Simulation summary

| Compound | Symmetry | System | Functional | Result |
|---|---|---|---|---|
| ordered GaP0.5As0.5 | #31 | using the In2PAs cell parameters | DFT (PBEsol) | polycrystalline shear modulus in the Voigt-Reuss-Hill approximation 32.37 GPa; VRH-averaged elastic modulus E 64.27 GPa; ν_VRH -0.007; speed of sound (longitudinal, polycrystalline) 4.107 km s⁻¹; polycrystalline transverse sound velocity 2.914 km s⁻¹; Debye temperature (elastic) 314.5 K |
| Cd2V2O7 (cadmium pyrovanadate) | #227 | - | DFT (PBEsol) | polycrystalline shear modulus in the Voigt-Reuss-Hill approximation 90.34 GPa; VRH-averaged elastic modulus E 233.7 GPa; elastic stiffness coefficient c11 298.3 GPa; elastic stiffness coefficient c12 133.8 GPa; elastic stiffness coefficient c44 96.19 GPa |